Simulation summary

crystal; symmetry; system; method; remark; result; experiment
CdMg5O6; P2/m, no. 10; at the lattice parameters of Mg5ZnO6; PBE; -; hole mass (harmonic mean over directions) 1.108 m_e; -
LaO3Sc; P3m1, no. 156; -; PW91+U; -; hole mass (harmonic mean over directions) 2.056 m_e; -
ordered InSe0.5S0.5; R3m, no. 160; -; PBE+D3(BJ); -; hole mass (harmonic mean over directions) 0.162 m_e; -
α-PbO2-type O2Ti; -; -; PW91; -; hole mass (harmonic mean over directions) 1.528 m_e; O2Ti (anatase, I41/amd): hole mass 0.8 m_e
BiO6Pb2Ta; Pmm2, no. 25; -; r²SCAN; doubtful; hole mass (harmonic mean over directions) 1.499 m_e; -
Mg3CdZn2O6; P3m1; at 2.5 GPa; PBEsol; -; hole mass (harmonic mean over directions) 1.145 m_e; -
AsNbO6Pb2; Pmm2, no. 25; -; PBE; -; hole mass (harmonic mean over directions) 0.272 m_e; -
GeS3Se3Sn2; Cm, no. 8; at the lattice parameters of ZrSn2S3Se3; r2SCAN+rVV10; -; hole mass (harmonic mean over directions) 1.249 m_e; -
C5GeSi5Sn; R3, no. 146; +2% equibiaxial strain in (0001), other strain components zero; PBE; -; "hole mass (harmonic mean over directions) 0.606 m_e; energy relative to the unstrained cell 13.37 meV/atom; mean in-plane stress, positive in tension 8.029 GPa"; -
Pb2ZrTiO6; Pmm2; -0.75% biaxial strain in the (100) plane; LDA; doubtful; hole mass (harmonic mean over directions) 0.536 m_e; -
NbO7Y3; Cmmm, no. 65; -; PBE; -; hole mass (harmonic mean over directions) 1.545 m_e; -
HfS8Sn3; R-3m, no. 166; +1.5% equibiaxial strain in (0001), other strain components zero; PBEsol; -; "hole mass (harmonic mean over directions) 1.067 m_e; energy relative to the unstrained cell 2.720 meV/atom; mean in-plane stress, positive in tension 1.427 GPa"; -
6H-CSi; -; +2.4% equibiaxial strain in (11-20), other strain components zero; PBEsol; -; "hole mass (harmonic mean over directions) 0.632 m_e; energy relative to the unstrained cell 20.54 meV/atom; mean in-plane stress, positive in tension 12.66 GPa"; unstrained CSi (6H, P63mc): hole mass 1 m_e (single overall value)
ordered Sn0.5Si0.5O2; P2, no. 3; -1.2% isotropic strain within the (100) plane; vdW-DF-cx; -; hole mass (harmonic mean over directions) 5.284 m_e; -
B7GaN4P4; Pmm2, no. 25; -; GFN1-xTB (tight binding); -; hole mass (harmonic mean over directions) 1.815 m_e; -
Li7NbO6; R3; -; vdW-DF-cx; -; hole mass (harmonic mean over directions) 1.237 m_e; -
SSe2Sn4Te; Pm, no. 6; -; LDA; -; hole mass (harmonic mean over directions) 0.213 m_e; -
Al2GaO6Sc; Pmma, no. 51; Pmma site ordering, fraction of unlike pairs = 67%; LDA; -; hole mass (harmonic mean over directions) 1.349 m_e; -
H6LiNaSi; F-43m, no. 216; -; r²SCAN; -; hole mass (harmonic mean over directions) 0.624 m_e; -
Mg4SSeTe2; Pm, no. 6; 1.5 GPa; PBE+D3+SOC; doubtful; hole mass (harmonic mean over directions) 0.673 m_e; -
MoS2Se2W; P-6m2, no. 187; uniaxially strained by +1% along [1-100], zero transverse strain; PBE+D3(BJ); -; "hole mass (harmonic mean over directions) 0.736 m_e; energy relative to the unstrained cell 1.097 meV/atom; uniaxial stress, positive in tension 2.114 GPa"; -
Ge2N4Si; P21/m, no. 11; -; PBE; -; hole mass (harmonic mean over directions) 1.401 m_e; -
ordered Sn0.5Ge0.5Se; Pmn21, no. 31; -0.75% isotropic strain within the (010) plane; rev-vdW-DF2; -; "hole mass (harmonic mean over directions) 0.214 m_e; energy relative to the unstrained cell 0.866 meV/atom; mean in-plane stress, positive in tension -0.665 GPa"; -
ordered ZnS0.5Se0.5; P3m1, no. 156; -0.8% isotropic strain within the (0001) plane; LDA; -; hole mass (harmonic mean over directions) 0.333 m_e; -